Simulation summary

According to PBEsol, a sheet of PtS2 (P-3m1) (1 layer) has an E_vac − E_VBM of 6.18 eV.

At the AM05 level, a (110)-oriented film of nickel monoaluminide (≈12-Å-thick layer) shows a DOS within ~0.2 eV of EF of 0.495 states/eV per atom.

According to HSE06@PBE, a (010)-oriented yttrium niobate surface (Imm2) (thickness t = 13.2 Å) has an E_vac − E_VBM of 7.85 eV.

According to PET-OMat-S (machine-learned potential), a Sn substitutional on P (Sn(P)) (next to 2 Al and 2 In) in InGaAlP₃ (Imm2) (substituted fraction x = 1/15) has a substitution energy of 2.22 eV.

At the SevenNet-0+D3(BJ) (machine-learned potential) level, a C substitutional on Ga (C(Ga)) (site 4 of 4) in Ga₄Se₃S (P3m1) (doped at 1 in 16, biaxially strained by +2% in the (0001) plane) shows a substitution energy of 4.01 eV.

According to PBEsol, iron monoboride (I4₁/amd) has a magnetic moment of 0.68 μ_B/atom. In the lab, FeB (Pnma) shows a saturation moment per atom of 0.56 μB (extrapolated to 0 K).

According to LDA, P2S3 (P-1) has a mh* (harmonic average over directions) of 0.967 m_0.

At the PBE level, a (112̄0)-oriented Al₃N₂As surface (P3m1) (thickness t = 8.2 Å) (remark: doubtful: it includes the strain energy of another functional's geometry) shows a γ_surf of 0.41 J/m2.